Simulation summary

Calculations on C5H5ClCuN2O3 [C2/c] with r2SCAN+rVV10 yield a mean Bader charge (Cu) of 1.14 e, a mean Bader charge (C) of 0.81 e, a mean Bader charge (O) of -1.24 e, a mean Bader charge (N) of -1.30 e, a mean Bader charge (H) of 0.35 e and a mean Bader charge (Cl) of -0.63 e.
With r²SCAN, we obtain for tetragonal Ga1 Ti5 Zn2 [I4/mmm] a mean Bader charge (Ti) of 0.72 e, a mean Bader charge (Zn) of -0.99 e and a mean Bader charge (Ga) of -1.60 e.
Calculations on rutile-type ZnF2 with r²SCAN yield a mean Bader charge (Zn) of 1.53 e and a mean Bader charge (F) of -0.77 e.
Calculations on cubic Ir1 P1 Te1 [P213] with r²SCAN yield a mean Bader charge (Ir) of -0.23 e, a mean Bader charge (P) of -0.10 e and a mean Bader charge (Te) of 0.33 e.
With r2SCAN+rVV10, we obtain for Ba3Sr3Sb2P4 [P-62m] a mean Bader charge (Ba) of 1.31 e, a mean Bader charge (Sr) of 1.40 e, a mean Bader charge (Sb) of -1.32 e and a mean Bader charge (P) of -1.37 e.
Calculations on Ba3In2Sn2 [Immm] with r²SCAN yield a mean Bader charge (Ba) of 1.22 e, a mean Bader charge (In) of -0.55 e and a mean Bader charge (Sn) of -1.28 e.
With r²SCAN, we obtain for orthorhombic P1 Sc3 [Cmcm] a mean Bader charge (Sc) of 0.80 e and a mean Bader charge (P) of -2.39 e.
With r2SCAN+rVV10, we obtain for tetragonal Br4 Li1 Tl1 [I-4] a mean Bader charge (Li) of 0.89 e, a mean Bader charge (Tl) of 1.09 e and a mean Bader charge (Br) of -0.49 e.
With r²SCAN, we obtain for tetragonal B1 C1 La1 Ni1 [P4/nmm] a mean Bader charge (La) of 1.71 e, a mean Bader charge (Ni) of -0.09 e, a mean Bader charge (B) of 0.49 e and a mean Bader charge (C) of -2.11 e.
With r2SCAN+rVV10, we obtain for In4HfTe4 [R-3] a mean Bader charge (In) of 0.47 e, a mean Bader charge (Hf) of 1.77 e and a mean Bader charge (Te) of -0.92 e.
With r2SCAN+rVV10, we obtain for triclinic Fr3 Se2 Te2 [P-1] a mean Bader charge (Fr) of 0.78 e, a mean Bader charge (Te) of -0.50 e and a mean Bader charge (Se) of -0.67 e.
With r2SCAN+U, we obtain for NaMgCo2F8 [Cmmm] a mean Bader charge (Na) of 0.90 e, a mean Bader charge (Mg) of 1.80 e, a mean Bader charge (Co) of 1.80 e and a mean Bader charge (F) of -0.79 e.
Calculations on Am(CN2)Cl [P21/m] with r²SCAN yield a mean Bader charge (Am) of 2.07 e, a mean Bader charge (C) of 1.79 e, a mean Bader charge (N) of -1.57 e and a mean Bader charge (Cl) of -0.73 e.
With r²SCAN, we obtain for rhombohedral Au15 Ca2 In2 [R-3m] a mean Bader charge (Ca) of 1.53 e, a mean Bader charge (Au) of -0.28 e and a mean Bader charge (In) of 0.54 e.
Calculations on tetragonal Ge4 La2 Pd3 Sc1 [P-4m2] with r²SCAN yield a mean Bader charge (La) of 1.58 e, a mean Bader charge (Sc) of 1.54 e, a mean Bader charge (Pd) of -0.88 e and a mean Bader charge (Ge) of -0.52 e.
With r²SCAN, we obtain for orthorhombic Hf3 Ir4 Sc1 [Pmmm] a mean Bader charge (Sc) of 1.62 e, a mean Bader charge (Hf) of 1.76 e and a mean Bader charge (Ir) of -1.72 e.
Calculations on TiCoPdGa [F-43m] with r²SCAN yield a mean Bader charge (Ti) of 1.43 e, a mean Bader charge (Co) of -0.38 e, a mean Bader charge (Pd) of -1.15 e and a mean Bader charge (Ga) of 0.10 e.
With r²SCAN, we obtain for rhombohedral Cr3 Mn4 Se8 [R-3m] a mean Bader charge (Mn) of 1.12 e, a mean Bader charge (Cr) of 1.24 e and a mean Bader charge (Se) of -1.02 e.
Calculations on tetragonal Al4 Co1 Ni3 [P4/mmm] with r²SCAN yield a mean Bader charge (Co) of -2.12 e, a mean Bader charge (Ni) of -1.84 e and a mean Bader charge (Al) of 1.91 e.
Calculations on Ag2CrTi2S6 [C2/m] with r²SCAN yield a mean Bader charge (Ag) of 0.49 e, a mean Bader charge (Cr) of 1.40 e, a mean Bader charge (Ti) of 1.80 e and a mean Bader charge (S) of -1.00 e.
With r²SCAN, we obtain for tetragonal Ag3 As4 Mg1 Sr2 [P-4m2] a mean Bader charge (Sr) of 1.47 e, a mean Bader charge (Mg) of 1.60 e, a mean Bader charge (Ag) of -0.16 e and a mean Bader charge (As) of -1.01 e.
With r2SCAN+rVV10, we obtain for orthorhombic Ba1 Ca1 Hg1 P2 [Cmc21] a mean Bader charge (Ba) of 1.34 e, a mean Bader charge (Ca) of 1.42 e, a mean Bader charge (Hg) of -0.13 e and a mean Bader charge (P) of -1.32 e.
Calculations on ScAlCr2S6 [R3] with r²SCAN yield a mean Bader charge (Sc) of 1.88 e, a mean Bader charge (Al) of 2.37 e, a mean Bader charge (Cr) of 1.42 e and a mean Bader charge (S) of -1.18 e.
Calculations on tetragonal Al1 Nb2 Sc1 [P4/mmm] with r²SCAN yield a mean Bader charge (Sc) of 1.35 e, a mean Bader charge (Nb) of -0.29 e and a mean Bader charge (Al) of -0.77 e.
With r²SCAN, we obtain for Yb3Ge5 [P-62m] a mean Bader charge (Yb) of 1.40 e and a mean Bader charge (Ge) of -0.84 e.
Calculations on tetragonal Na4 S4 Si1 [P-421c] with r²SCAN yield a mean Bader charge (Na) of 0.85 e, a mean Bader charge (Si) of 2.68 e and a mean Bader charge (S) of -1.52 e.
Calculations on Ba3Cu2Ga4 [P-6m2] with r²SCAN yield a mean Bader charge (Ba) of 1.20 e, a mean Bader charge (Cu) of -0.59 e and a mean Bader charge (Ga) of -0.60 e.
Calculations on monoclinic Mg1 O20 V8 [Pm] with r2SCAN+U+rVV10 yield a mean Bader charge (Mg) of 1.78 e, a mean Bader charge (V) of 2.28 e and a mean Bader charge (O) of -1.00 e.
Calculations on NaCaAlF6 [P321] with r²SCAN yield a mean Bader charge (Na) of 0.91 e, a mean Bader charge (Ca) of 1.71 e, a mean Bader charge (Al) of 2.64 e and a mean Bader charge (F) of -0.88 e.
Calculations on monoclinic Au1 La1 Ni1 [C2/m] with r²SCAN yield a mean Bader charge (La) of 1.56 e, a mean Bader charge (Ni) of -0.66 e and a mean Bader charge (Au) of -0.90 e.
With r2SCAN+rVV10, we obtain for orthorhombic Bi2 Cs1 In1 K2 [Ibam] a mean Bader charge (Cs) of 0.67 e, a mean Bader charge (K) of 0.76 e, a mean Bader charge (In) of 0.25 e and a mean Bader charge (Bi) of -1.22 e.
Calculations on tetragonal Ga8 Ni4 Y1 [I4/mmm] with r²SCAN yield a mean Bader charge (Y) of 1.62 e, a mean Bader charge (Ni) of -0.44 e and a mean Bader charge (Ga) of 0.02 e.